{"compound": "interstitial N2 in amorphous In-Zn-O (In:Zn = 1:5)", "system": "sites beside voids, averaged", "method": "HSE06 (relaxed in HSE06)", "remark": "a learned potential made the glass; not checked against measurements; a lower hop is often missed; one hop doesn't show how mobile it is", "lowest E_m (single N2 hop, q = 0) [eV]": 1.55}